Simulation summary

[EV93] rhombohedral Pt2AgSn4 in No. 166: DOS within ~0.4 eV of EF = 0.350 states/eV per atom
[LDA] γ-CuTi-type TiAg, K substituting for Ti, 1 in 16: DOS within ~0.4 eV of EF = 0.694 states/eV per atom
[r²SCAN] AlB2-type MgB2 in P6/mmm, Zr substituting for Mg, 1 in 24: DOS within ~0.4 eV of EF = 0.202 states/eV per atom
[r²SCAN] tetragonal HfTi2C2N in No. 107: DOS within ~0.4 eV of EF = 0.246 states/eV per atom
[rev-vdW-DF2] orthorhombic Si4GeSn3 in No. 35, neutral Sn vacancy (V(Sn)) (next to 2 Si and 2 Sn), simulation box of 32 atoms: DOS within ~0.4 eV of EF = 0.223 states/eV per atom
[r²SCAN] tetragonal YFeIn5 in No. 123, neutral Y-on-Fe antisite (Y(Fe)), simulation box of 28 atoms: DOS within ~0.4 eV of EF = 0.410 states/eV per atom, spin polarisation in the vicinity of the Fermi level = 3.93 %, total spin moment per cell = 2.752 μ_B, largest on-site spin moment = 2.652 μ_B
[HSE06] trigonal Ru2Rh3Co5 in No. 156, Fe substituting for Co (Fe(Co)) (site 5 of 5), 20% Fe-doped: DOS within ~0.4 eV of EF = 0.523 states/eV per atom, spin polarisation in the vicinity of the Fermi level = -10.38 %, total spin moment per cell = 13.52 μ_B, largest on-site spin moment = 3.467 μ_B
[PBEsol] trigonal Sr3Fe2SnO9 in No. 164: DOS within ~0.4 eV of EF = 0.251 states/eV per atom, spin polarisation in the vicinity of the Fermi level = -19.94 %, polycrystalline shear modulus in the Voigt-Reuss-Hill approximation = 84.60 GPa, polycrystalline Young's modulus (Hill) = 208.3 GPa, elastic stiffness constant C11 = 244.4 GPa, elastic stiffness constant C12 = 74.77 GPa
[r²SCAN] tetragonal Fe6Co2Pd3Ni in No. 99: DOS within ~0.4 eV of EF = 0.609 states/eV per atom, spin polarisation in the vicinity of the Fermi level = -59.40 %, largest on-site spin moment = 3.175 μ_B
[PBEsol] Sc3Pd12Sn in P4/mmm, neutral Pd vacancy (site 5 of 5), 32-atom cell: DOS within ~0.4 eV of EF = 0.589 states/eV per atom
[HSE06] Nb4AlC3 MAX phase, Cd substituting for Al (Cd(Al)), 16.7% Cd-doped: DOS within ~0.4 eV of EF = 0.214 states/eV per atom
[SG4] trigonal V8Ga2C3N3 in No. 164, Ta substituting for vanadium (Ta(V)) (next to 3 N), 12.5% Ta-doped: DOS within ~0.4 eV of EF = 0.543 states/eV per atom